Calculated properties

grain boundary diffusion of Ta along the Σ5 (210)[001] symmetric tilt grain boundary in fcc Cu / r2SCAN (remark: this method missed its lab check) / Q along [1-20] (formation + migration) 1.75 eV